Computed values

compound & symmetry & system & theory & remark & result \\
\hline
MgCd4S5 & Cm & Cl substituting for S (site 2 of 5), 1 in 15 & LAK & doubtful & net magnetic moment of the simulation cell (spin only) 0.003 Bohr magnetons; maximum spin magnetic moment on a single atom 0.000 Bohr magnetons \\
B6P3AsSb2 & Cm & Se substituting for Sb (site 2 of 2), 1 in 12 & MVS & doubtful: the moment doesn't fit the electron count, so bands are partly filled on this k-mesh & net magnetic moment of the simulation cell (spin only) 0.525 Bohr magnetons; maximum spin magnetic moment on a single atom 0.161 Bohr magnetons \\
rhombohedral Ba₂BiO₆Ta & - & substitutional Ru on the Ta site, site fraction 1/4 & DFT (r2SCAN) & - & net magnetic moment of the simulation cell (spin only) 3 Bohr magnetons; maximum spin magnetic moment on a single atom 1.841 Bohr magnetons \\
Mn₃NSn & Pm3̄m & substitutional S on the N site, site fraction 1/7 & HSE12 & - & net magnetic moment of the simulation cell (spin only) 69.37 Bohr magnetons; maximum spin magnetic moment on a single atom 3.191 Bohr magnetons \\
Bi₂Fe₄O₉ & Pbam & substitutional As on the Bi site, site fraction 1/4 & r2SCAN+rVV10 & not the ground state & net magnetic moment of the simulation cell (spin only) 40 Bohr magnetons; maximum spin magnetic moment on a single atom 4.072 Bohr magnetons \\
Cl₆KNiRh & P312 & neutral interstitial Kr, calculated in a cell of 27 atoms & DFT (PBEsol) & - & net magnetic moment of the simulation cell (spin only) 5.999 Bohr magnetons; maximum spin magnetic moment on a single atom 1.413 Bohr magnetons \\
cristobalite-type GeO₂ & P4₁2₁2 & substitutional Li on the Ge site, site fraction 1/8 & mTASK & - & net magnetic moment of the simulation cell (spin only) 1 Bohr magnetons; maximum spin magnetic moment on a single atom 0.412 Bohr magnetons \\
BaHfO₈P₂ & C2/m & substitutional As on the O site (site 3 of 3), site fraction 1/32 & SCAN+rVV10 & - & net magnetic moment of the simulation cell (spin only) 1.001 Bohr magnetons; maximum spin magnetic moment on a single atom 0.373 Bohr magnetons \\
Fr₂H₄Mg & I4/mmm & neutral Mg monovacancy, calculated in a cell of 63 atoms & r2SCAN+D3(BJ) & doubtful: the cell's symmetry or starting geometry may have kept it from a lower structure & net magnetic moment of the simulation cell (spin only) 2 Bohr magnetons; maximum spin magnetic moment on a single atom 0.345 Bohr magnetons \\
dolomite-type B₂BaO₆Sn & - & substitutional vanadium on the Sn site, site fraction 1/4 & DFT (PBEsol) & - & net magnetic moment of the simulation cell (spin only) 0.999 Bohr magnetons; maximum spin magnetic moment on a single atom 0.955 Bohr magnetons \\
TiVO4 & Pca21 & Cr substituting for V, 25% Cr & mBEEF & - & net magnetic moment of the simulation cell (spin only) 5 Bohr magnetons; maximum spin magnetic moment on a single atom 2.844 Bohr magnetons \\
SiC2N4 & Pn-3m & Co substituting for C, 1 in 16 & r2SCAN+rVV10 & - & net magnetic moment of the simulation cell (spin only) 1 Bohr magnetons; maximum spin magnetic moment on a single atom 0.873 Bohr magnetons \\
SrGaF5 & C2/c & S substituting for F (site 3 of 3), 1 in 20 & r2SCAN+D3(BJ) & - & net magnetic moment of the simulation cell (spin only) 1 Bohr magnetons; maximum spin magnetic moment on a single atom 0.637 Bohr magnetons \\
Hf₂IrO₈W & Cmmm & neutral O self-interstitial, calculated in a cell of 24 atoms & vdW-DF-cx & - & net magnetic moment of the simulation cell (spin only) 0.000 Bohr magnetons; maximum spin magnetic moment on a single atom 0.000 Bohr magnetons \\
AlBiMg₂O₆ & R3 & neutral Bi monovacancy, calculated in a cell of 40 atoms & DFT (PBEsol) & - & net magnetic moment of the simulation cell (spin only) 5 Bohr magnetons; maximum spin magnetic moment on a single atom 0.607 Bohr magnetons \\
MnO₂S₂Sr₂Zn & Cm & substitutional Ga on the Zn site, site fraction 1/4 & DFT (r2SCAN) & doubtful & net magnetic moment of the simulation cell (spin only) 0.125 Bohr magnetons; maximum spin magnetic moment on a single atom 3.909 Bohr magnetons \\
N₁₂P₆SeZn₄ & I4̄3m & neutral Se-on-P antisite defect, calculated in a cell of 46 atoms & DFT-LDA & - & net magnetic moment of the simulation cell (spin only) 1 Bohr magnetons; maximum spin magnetic moment on a single atom 0.199 Bohr magnetons \\
Ba₂O₆SnTi & Fm3̄m & substitutional vanadium on the Sn site, site fraction 1/4 & DFT (PBEsol) & - & net magnetic moment of the simulation cell (spin only) 1 Bohr magnetons \\
Br₆CdK₄ & R3̄c & neutral Br monovacancy, calculated in a cell of 44 atoms & DFT (r2SCAN) & - & net magnetic moment of the simulation cell (spin only) 1 Bohr magnetons; maximum spin magnetic moment on a single atom 0.322 Bohr magnetons \\
O₄SiTi & F4̄3m & substitutional vanadium on the Si site, site fraction 1/4 & WC & - & net magnetic moment of the simulation cell (spin only) 1 Bohr magnetons; maximum spin magnetic moment on a single atom 0.720 Bohr magnetons \\
ZnTiF6 & R-3 & Ga substituting for Zn, 1 in 4 & DFT-LDA & - & net magnetic moment of the simulation cell (spin only) 1 Bohr magnetons; maximum spin magnetic moment on a single atom 0.268 Bohr magnetons \\
K2ZnBr4 & P21/m & Cu substituting for Zn, 12.5% Cu & DFT (r2SCAN) & - & net magnetic moment of the simulation cell (spin only) 1 Bohr magnetons; maximum spin magnetic moment on a single atom 0.517 Bohr magnetons \\
Br₂FGeRb & P2₁/m & neutral Br monovacancy, calculated in a cell of 40 atoms & DFT (r2SCAN) & - & net magnetic moment of the simulation cell (spin only) 1 Bohr magnetons \\
Ag2HgI4 & I-4 & neutral Hg-on-Ag antisite (site 1 of 2), 35-atom cell & DFT (r2SCAN) & - & net magnetic moment of the simulation cell (spin only) 0.999 Bohr magnetons; maximum spin magnetic moment on a single atom 0.336 Bohr magnetons \\
Cu2CdSiS2Se2 & Fmm2 & Sb substituting for Se, 1 in 8 & DFT-LDA & doubtful: the moment doesn't fit the electron count, so bands are partly filled on this k-mesh & net magnetic moment of the simulation cell (spin only) 0.517 Bohr magnetons; maximum spin magnetic moment on a single atom 0.083 Bohr magnetons \\
Cd₄HgTe₆Zn & R3 & substitutional Bi on the Te site (next to 4 Cd), site fraction 1/12 & DFT (r2SCAN) & doubtful: the moment doesn't fit the electron count, so bands are partly filled on this k-mesh & net magnetic moment of the simulation cell (spin only) 0.556 Bohr magnetons; maximum spin magnetic moment on a single atom 0.139 Bohr magnetons \\
FeMg₂O₄ & I4₁/amd & substitutional Mn on the Mg site, site fraction 1/8 & N12-SX & - & net magnetic moment of the simulation cell (spin only) 21 Bohr magnetons; maximum spin magnetic moment on a single atom 4.007 Bohr magnetons \\
CdI2-type S₂Si & - & substitutional Cu on the Si site, site fraction 1/9 & MGGAC & doubtful & net magnetic moment of the simulation cell (spin only) 1 Bohr magnetons \\
BaHLiO & P4/nmm & neutral Ba monovacancy, calculated in a cell of 32 atoms & DFT (r2SCAN) & doubtful: the moment doesn't fit the electron count, so bands are partly filled on this k-mesh & net magnetic moment of the simulation cell (spin only) 1.778 Bohr magnetons; maximum spin magnetic moment on a single atom 0.225 Bohr magnetons \\
CaIn2O4 & Cmcm & P substituting for O (next to 2 Ca and 3 In), 1 in 16 & r2SCAN+D3(BJ)-ATM & - & net magnetic moment of the simulation cell (spin only) 1 Bohr magnetons; maximum spin magnetic moment on a single atom 0.405 Bohr magnetons \\
Cu₂GeO₄ & C2/c & substitutional Cr on the Ge site, site fraction 1/4 & PBEsol+SOC & - & net magnetic moment of the simulation cell (spin only) 0.004 Bohr magnetons; maximum spin magnetic moment on a single atom 0.415 Bohr magnetons; largest single-atom μ_orb (magnitude) 0.025 Bohr magnetons \\
trirutile O₆Ta₂V & - & substitutional Si on the O site (site 1 of 2), site fraction 1/24 & DFT (r2SCAN) & not the ground state & net magnetic moment of the simulation cell (spin only) 10 Bohr magnetons; maximum spin magnetic moment on a single atom 2.239 Bohr magnetons \\